Calculated properties

formula & space group & system & functional & result \\
\hline
BaN8Si6 & Imm2 & (110) surface plane, terminated by half a layer of Ba over N & r2SCAN & filled surface-state level above Ev 0.12 eV; E_CBM − ESS (lowest unoccupied surface state) 0.79 eV; azimuthally averaged tensile surface stress -0.8 N/m \\
C12H10O2PbS2 & P21/c & (102) surface, ending in H over 2 H & r2SCAN+rVV10 & displacement of surface hydrogen atoms away from the middle of the slab 0.10 Å \\
Al2MgO6Ti & R3 & niobium substituting for titanium (Nb(Ti)) & HSE06 & (+/0) charge transition level above the VBM 4.20 eV; (+/0) charge transition level below the CBM 1.04 eV \\
Cs2Cu3F12Sn & R-3m & (0001) surface plane, terminated by Cs over 3 F, from the bulk band edges & HSE06 & VBM depth below vacuum 8.02 eV \\
LaSSb & P4/nmm & (100) surface plane, terminated by LaSSb over LaSSb & r2SCAN+rVV10 & displacement of surface lanthanum atoms away from the middle of the slab -0.33 Å; displacement of surface antimony atoms away from the middle of the slab 0.18 Å; displacement of surface sulfur atoms away from the middle of the slab -0.17 Å \\
P2Se3 & P21/c & - & r2SCAN+rVV10 & mean atomic volume 25.3 Å³ per atom \\
Cl5Cs3Hg & Pnma & (011) surface plane, terminated by Cl over Cl and Cs, from the bulk band edges & HSE06 & CBM depth below vacuum 3.14 eV \\
Be2Sn2AsP3 & C2 & (001) surface, ending in half a plane of As over Sn, from the bulk band edges & r2SCAN & CBM depth below vacuum 3.77 eV \\
BaO4Sr3 & Cmmm & lithium substituting for strontium (Li(Sr)), Wyckoff 4f, x = 0.25, y = 0.25, z = 0.5 & r2SCAN with HSE06 band edges & PL FWHM (300 K, electron capture, initial charge 0) 0.52 eV \\
double perovskite barium indium tantalate & - & potassium substituting for barium (K(Ba)) & r2SCAN with HSE06 band edges & PL FWHM (300 K, electron capture, initial charge 0) 0.61 eV \\
Be2MgS3 & Cc & interstitial hydrogen atom (H(i)), optimal growth conditions for forming the defect & r2SCAN with HSE06 band edges & formation energy (EF = Eg/2) 1.98 eV \\
F6HfPd & R-3 & (0001) surface plane, terminated by half a layer of Pd over 3 F & r2SCAN & filled surface-state level above Ev 0.36 eV; E_CBM − ESS (lowest unoccupied surface state) 0.30 eV; azimuthally averaged tensile surface stress 0.0 N/m \\
AlN & Fm-3m & (210) surface, ending in AlN over AlN & r2SCAN & calculated surface band gap 3.04 eV \\
MgTiCrO4 & P1 & random alloy & r2SCAN+U & mean nearest-neighbour Ti–O distance 2.06 Å; mean nearest-neighbour Cr–O distance 2.01 Å \\
AsPSiZn & I212121 & (110) surface plane, terminated by ZnSiAs2 over ZnSiP2 and, on the other side, terminated by ZnSiP2 over ZnSiAs2 & r2SCAN & γ_avg 0.86 J/m2; E_CBM − ESS (lowest unoccupied surface state) 0.59 eV; half the trace of the mean surface stress tensor (tensile positive) 0.8 N/m \\
HfZrO4 & Pc & Al on Zr's site next to Ti on Hf's site, an ordered alloy & PBE0 & pairing energy (Al(Zr)⁰ + Ti(Hf)⁰ → (Al(Zr)–Ti(Hf))⁰, isolated defects minus complex) 0.18 eV; pairing energy (Al(Zr)⁻ + Ti(Hf)⁰ → (Al(Zr)–Ti(Hf))⁻, isolated defects minus complex) 0.24 eV; pairing energy (Al(Zr)⁻ + Ti(Hf)⁻ → (Al(Zr)–Ti(Hf))²⁻, isolated defects minus complex) -0.02 eV; pairing energy (Al(Zr)⁻ + Ti(Hf)²⁻ → (Al(Zr)–Ti(Hf))³⁻, isolated defects minus complex) -0.13 eV \\